crystal; space group; system; measured; theory; remark; IP [eV]
Pb₂SnS₃; -; (100) film, ≈8-Å-thick layer, film plane {110} in the underlying cubic frame, outermost Pb exchanged for Cd; -; vdW-DF-cx; -; 5.04
MgHgZnTe₃; Cm; (010) slab, thickness t = 4.5 Å; -; HSE06; -; 5.93
Bi₂S₂Te; R-3m; sheet, 2-layer; -; optB86b-vdW; -; 6.31
MgCd₃Zn₂S₆; -; (10-10) film, t_film ≈ 12 Å, surface ∥ parent {11-20}_hex; -; HSE06; -; 6.86
AgCdGaTe₃; Cm; (010) slab, thickness t = 6.7 Å; -; r2SCAN+D3(BJ); -; 5.30
NaAcPb2S4; I4/mmm; (100) surface, 5.9 Å film; -; PBEsol; -; 4.42
Pb₄S₂SeTe; C2/m; (100) slab, thickness t = 21.1 Å; -; LDA; -; 5.22
LaAlWO₆; P312; (11-20) slab, thickness t = 5.1 Å; -; r2SCAN; -; 7.65
PbZnTe₂; R3m; sheet, 1 ML; -; r2SCAN+D3(BJ); doubtful; 5.80
MoO₂Cl₂; Cc; sheet, 2-layer; -; r2SCAN; -; 8.35
In₂Ga₂BAs₅; I-4m2; (100) slab, thickness t = 7.9 Å; -; r2SCAN+D3(BJ); -; 4.67
In₅GaP₆; C2; (100) slab, thickness t = 12.3 Å; -; LDA; -; 5.24
La2ZnVO6; R-3; (11-20) surface, 8.4 Å film; -; r2SCAN; -; 4.29
Ag₂PdF₄; P2₁/c; (010) slab, thickness t = 13.1 Å; -; PBEsol; -; 5.91
La₂ZnPtO₆; R-3; (11-20) slab, thickness t = 5.7 Å; -; HSE06; -; 6.39
CuInTe2; Pmn21; (100) surface, 4.4 Å film; -; HSE06; -; 5.26
Sr2AgO2Br; R-3m; (11-20) surface, 4.0 Å film; -; HSE06; -; 4.72
MoTe₂; P-6m2; sheet, 2-layer; MoTe2 (P63/mmc): ionisation energy = 4.9 eV ((0001) face, photoemission); HISS+SOC; -; 5.05
chalcopyrite CuGaTe₂; I-42d; (110) slab, thickness t = 8.5 Å; -; PBEsol; -; 4.76
RuSe₂; C2/m; sheet, 3-layer; -; rVV10; -; 5.00
Al2S3; C2/m; (100) surface, 22.3 Å film; -; r2SCAN; -; 6.45
K₂AgVS₄; Fddd; (010) slab, thickness t = 12.8 Å; -; HISS; -; 5.68
MgSnN₂; -; (100) film, t_film ≈ 9 Å, surface ∥ parent {10-10}_hex; -; HSE12; -; 5.50
Bi2Sb4S3Te6; Cm; sheet, 1 layer; -; PBEsol+D3(BJ); -; 5.04
BaSbSe₂F; P2₁/c; sheet, 2-layer; -; r2SCAN+rVV10; -; 5.77
wurtzite CdSe; -; (10-10) slab, thickness t = 14.9 Å; CdSe (wurtzite, P63mc): ionisation energy = 6.5 eV; vdW-DF2; -; 5.96
PdPbF₆; R-3m; (11-20) slab, thickness t = 7.3 Å; -; r2SCAN+rVV10; -; 8.82
CdHg₄SSe₄; I-4m2; (100) slab, thickness t = 6.4 Å; -; PBEsol; -; 5.34
RbLi2InCl6; R-3; (11-20) surface, 12.7 Å film; -; HSE06; -; 8.25
Ba₂V₂O₇; C2/m; (110) slab, thickness t = 18.5 Å; -; PBEsol; -; 5.73
CsBr₃; Pnma; (010) slab, thickness t = 16.4 Å; -; PBEsol; -; 5.97
4H-Ge; -; (10-11) slab, slab thickness 10.9 Å, H-passivated; -; vdW-DF2; -; 4.85